Compound	Space group	Case	Theory	Remark	Result
tetragonal polymorph of Hf0.5Zr0.5O2 (P42/nmc) with silicon replacing 6.25% of the host cations	-	coherent with the (111) plane of the polar phase at -1% biaxial strain, in its own most stable orientation, one SQS supercell (Hf15Zr15Si2O64)	r2SCAN+rVV10	the tetragonal cell is distorted, and is tetragonal only on average	cell volume per cation 33.43 Å³; (σxx + σyy)/2 with z along the plane normal, tensile positive 1.4 GPa
uncovered W(110) surface	-	reaction SiH4 → SiH3* + H* (dissociative adsorption), 1.13 nm² simulation cell	rev-vdW-DF2//r2SCAN+rVV10	r2SCAN+rVV10 missed its lab check on barriers	barrier height referenced to the adsorbed state 0.02 eV; energy of the transition state above the separated reactants -2.63 eV; backward reaction barrier 0.36 eV
B-tantalum pentoxide	-	Cu interstitial defect (Cu_{i})	DD-RSH-CAM	a lower state may be missing; less sure for a partly filled d or f shell; this method missed its lab check	E(+3/+2) - E_VBM 1.18 eV; E_CBM - E(+3/+2) 4.47 eV; E(+2/+1) - E_VBM 4.21 eV; E_CBM - E(+2/+1) 1.44 eV
H atom transfer from adsorbed CH2NH2 to the Si-terminated NiSi2(111) surface, leaving CH2NH*	-	-	harmonic transition-state theory on RPBE//rev-vdW-DF2	-	log₁₀ of the forward rate constant kf (s⁻¹) at 200 °C 0.8; log₁₀ of the forward rate constant kf (s⁻¹) at 300 °C 2.7; log₁₀ of the forward rate constant kf (s⁻¹) at 400 °C 4.0; log10 of the backward rate constant in site⁻¹ s⁻¹ at 300 °C and unit coverages 4.8
I atom transfer from adsorbed AlBrI3 to the Al-terminated Al3Ta(110) surface, leaving AlBrI2*	-	-	harmonic transition-state theory on optB88-vdW//rev-vdW-DF2	the same calculation in rev-vdW-DF2 missed its lab check on barriers; a bond is so stretched that an adsorbate may be little more than its pieces; an earlier saddle may be higher	log₁₀ of the forward rate constant kf (s⁻¹) at 200 °C 11.6; log₁₀ of the forward rate constant kf (s⁻¹) at 300 °C 11.7; log₁₀ of the forward rate constant kf (s⁻¹) at 400 °C 11.8
perovskite SrTiO3 with 4 Ba for Sr in 8 formula units	-	one quasi-random cell, (001) film at -2% biaxial strain, space group P42mc, pseudocubic axes a ≤ b	DFT (PBEsol)	the same calculation in r2SCAN+rVV10 missed its lab check; for one orientation of the dopants; the cell is polar, so this may be a frozen ferroelectric's response; r2SCAN+rVV10 missed a lab check of how strain shifts anatase's soft mode; omits the quantum motion that keeps real SrTiO3 non-polar	frequency of the soft mode polarized along a 145 cm^-1; wavenumber of the soft transverse optical phonon polarised along b 145 cm^-1; frequency of the c-polarised soft phonon 153 cm^-1; Δε_soft/ε_ion along a 0.17; relative contribution of the soft mode to the lattice dielectric constant along b 0.17; soft-mode fraction of the ionic dielectric tensor component ε_ion,cc 0.12
a-In-Zn-O (cation ratio In:Zn = 1:5)	-	O atom (bonded to 1 In and 3 Zn; 3.82 Å from the defect) at an O vacancy holding one H (charge +1; as H on metal; the missing O was bonded to 1 In and 3 Zn; nearest metals Zn at 1.9 Å, Zn at 2.0 Å, In at 2.4 Å, Zn at 2.8 Å and Zn at 3.1 Å)	LAK on r2SCAN geometries	such values missed their lab check; a learned potential made the glass	¹⁷O quadrupolar coupling constant C_Q -2.52 MHz
elementary step AlBr2Cl* → AlBrCl* + Br* on the Al-terminated (110) surface of γ-TiAl	-	-	rev-vdW-DF2	this method missed its lab check	ETS − EIS, with the adsorbed reactant as initial state 0.11 eV; saddle-point energy with respect to the gaseous reactant -1.98 eV
ordered Hf0.5Zr0.5O2	Pc	Mg-H pair (Mg_{Hf}–H_{i}), ordered phase of the alloy, minimum-energy defect configuration at each q	DD-r2SCAN	not checked against measurements	lowest principal elastic dipole moment at charge -1 and EF = Ev (positive sign: defect expands the lattice) 0.0 eV; middle principal elastic dipole moment at charge -1, Fermi level at VBM (sign convention: positive expands the crystal) 2.5 eV; maximum principal elastic dipole, charge -1, EF − E_VBM = 0 (positive for expansion) 5.4 eV
an O vacancy in a stack of amorphous Al2O3 between Mo(110) electrodes with 6.2 more O per nm²	-	3.7 Å from the electrode's outer plane at interface 1, in the amorphous Al2O3, at a site bonded to 3 Al, 8.9×10¹³ per cm²	DFT (r2SCAN)	one site in one model; unstable Bader basins	Bader charge transfer from defect to electrode, in electrons gained by the electrode 0.00
gas-phase reaction WF6 → WF5 + F	-	-	a collision-limit estimate on CCSD(T)//PBE0-D3(BJ)	not checked against measurements	upper-limit estimate of log10(k∞ / s⁻¹) at T = 200 °C -35.2; upper-limit estimate of log10(k∞ / s⁻¹) at T = 300 °C -25.7; upper-limit estimate of log10(k∞ / s⁻¹) at T = 400 °C -19.1
Cu2O(100) with 5.6 bridging OH/nm² (model of native copper oxide)	-	tricarbonyl(trimethylenemethane)ruthenium adsorbed on a full inhibitor layer of 3-hexyne (bound by hexyne + H* → C6H11*; 2.8 per nm²), less one molecule per cell,, 1.43 nm² periodic slab model	optB88-vdW//r2SCAN+rVV10	not checked against measurements	energy of molecular adsorption, with negative values meaning bound -1.01 eV